First-principles data

| formula | symmetry | case | theory | cell volume per atom [A^3/atom] |
|---|---|---|---|---|
| Zr5Ge2.25Sb0.75 | P63/mcm | substitutionally disordered alloy | DFT-r2SCAN | 20.5 |